First-principles data

| Formula | Space group | Functional | Remark | ΔE_mix vs. P-62m Pt2Ge and P-62m Pt2Si [meV per atom] |
|---|---|---|---|---|
| Pt6SiGe2 | P-6 | SevenNet-0 (machine-learned potential) | doubtful: the cell and its end members may not have kept one structure | 4.221 |